Q: What does SevenNet-l3i5 (machine-learned potential) give for Co4GeSi3 (space group P21, no. 4) (uniaxially strained by +3.6% along [010], zero transverse strain)?
A: The strain-induced change in total energy is 12.46 meV atom⁻¹ and the longitudinal stress in uniaxial tension (+) or compression (−) is 8.972 GPa.